First-principles data

[PET-OMat-S (machine-learned potential)] Rh5Pt2 (space group I4/mmm): minimum optical phonon frequency ω_min at the Γ point (imaginary modes negative) = 61.92 cm^-1